DFT results

With ωB97M-V//r2SCAN+rVV10, we obtain for SiMe3(OH) adsorbed on fluorinated α-Al2O3(0001), with 15.3 bridging F per nm² (coverage 0.73 per nm², intact) (remark: not checked against measurements) an adsorption energy (negative if bound) of -0.39 eV.
Calculations on SiI$_{4}$ adsorbed on the α-cristobalite SiO$_{2}$ (101) surface with 2.4 OSiMe3 nm⁻² and 2.4 OH nm⁻² (molecularly adsorbed at 0.61 per nm²) with ωB97M-V//r2SCAN+rVV10 (remark: not checked against measurements; distant slab atoms move, so it may depend on the cell's size; one of several forms of this termination) yield an adsorption energy (negative if bound) of -0.64 eV.
With RPBE-D3//r2SCAN+rVV10, we obtain for SiH2(NHtBu)2 adsorbed on Si(100)-(2×1), with one Cl on each dimer atom (molecularly adsorbed at 0.42 per nm²) (remark: not checked against measurements) an adsorption energy (negative if bound) of -0.45 eV.
With optB88-vdW//rev-vdW-DF2, we obtain for MoCp(CO)2(NO) adsorbed on Mo(110) precovered with 9.1 NH per nm² (in-plane cell area 1.75 nm²) (remark: the same calculation in rev-vdW-DF2 missed its lab check on clean surfaces) an adsorption energy (negative if bound) of -5.00 eV.